Computed values

## (2-21) triclinic Ti4N5 surface in P-1, No. 2
r2SCAN meta-GGA results
surface energy: 1.25 J/m2

## trigonal K4MgAu7 in P-3m1, No. 164
r2SCAN meta-GGA results
energy of formation: -0.32 eV/atom